DFT results

rev-vdW-DF2 run on intra-sublayer Se divacancy in free-standing 1T-phase monolayer PtSe2 finished: favoured charge state q for EF in the middle of the gap = 0.00 e